Within r2SCAN meta-GGA, monoclinic ordered Ga0.75Al0.25N (space group Cm) is found to have an isochoric specific heat at 298 K of 0.461 J/(g K).

Within r2SCAN+rVV10, SrCa2Bi2 (space group P-3m1) is found to have an isochoric specific heat at 298 K of 0.207 J/(g K).

orthorhombic Ca2CuO3 (space group Immm) was studied in r2SCAN meta-GGA, where its isochoric specific heat at 298 K equals 0.645 J/(g K).

C4H10N2O10Zn (space group C2/c) was studied in r2SCAN+rVV10, where its isochoric specific heat at 298 K equals 0.922 J/(g K).

Na2CuP2O7 (space group C2/c) was studied in r2SCAN meta-GGA, where its isochoric specific heat at 298 K equals 0.720 J/(g K).

tetragonal Zr2TiPd4Sb4 (space group I-42m) was studied in r2SCAN meta-GGA, where its isochoric specific heat at 298 K equals 0.228 J/(g K).

MnTi2O5 (space group C2/c) was studied in r2SCAN+U, where its isochoric specific heat at 298 K equals 0.657 J/(g K).

Within r2SCAN meta-GGA, CuZrTiO5 (space group P212121) is found to have an isochoric specific heat at 298 K of 0.533 J/(g K).